DFT results

Calculations on Nb2Ni (space group C2/m, monoclinic) with PBEsol yield a volume of 15.1 Å^3/atom.

With r2SCAN, we obtain for Nb2NiPtSi4 (space group P-4m2) a volume of 14.5 Å^3/atom.

With r2SCAN, we obtain for CuAgCdGeSTe3 (space group P1, triclinic) a volume of 27.8 Å^3/atom.

Calculations on Cs2BiF6 (space group Fm-3m, cubic) with PBEsol yield a volume of 22.4 Å^3/atom.

With PET-OMat-S (machine-learned potential), we obtain for Sn4CdHg3S8 (space group P-3m1) a volume of 28.7 Å^3/atom.

Calculations on Au3AgSn3 (space group R-3) with r2SCAN yield a volume of 23.6 Å^3/atom.

Calculations on MgZn2WN4 (space group I-42m, tetragonal) with r2SCAN yield a volume of 12.4 Å^3/atom.

Calculations on CuAg (space group Pmma, orthorhombic) with r2SCAN yield a volume of 14.5 Å^3/atom.

Calculations on TiPtAu7 (space group Imm2, orthorhombic) with EAM (force field) yield a volume of 17.0 Å^3/atom.

Calculations on HfTiGaSi2 (space group Cm, monoclinic) with PBEsol yield a volume of 15.7 Å^3/atom.

With r2SCAN+D4, we obtain for Ag4ZnCdAl2Te8 (space group C2, monoclinic) a volume of 30.7 Å^3/atom.

Calculations on CuGePSe (space group R3m, rhombohedral) with PBEsol yield a volume of 20.1 Å^3/atom.